{"compound": "Cu(NH3)Cl", "space_group": "I213", "method": "r2SCAN+rVV10", "heat of formation [eV/atom]": -0.5}
{"compound": "Rh6IrPt4", "space_group": "C2/m", "method": "r²SCAN", "heat of formation [eV/atom]": 0.0}
{"compound": "MgAl2GeAs4", "space_group": "I-4", "method": "r²SCAN", "heat of formation [eV/atom]": -0.5}
{"compound": "NaSr6N3I4", "space_group": "R-3m", "method": "r2SCAN+rVV10", "heat of formation [eV/atom]": -1.4}